MgAg2TeSe4 (P2/m) by WC (remark: doubtful: it includes the strain energy of another functional's geometry) -> ΔE relative to the Imma ordered structure (46% unlike pairs) 0.323 meV per atom